Q: What does vdW-DF give for Cu2GeS3 [Imm2] (remark: doubtful: it includes the strain energy of another functional's geometry)?
A: The relative energy vs. the Cmc21 polymorph is -9.190 meV/atom.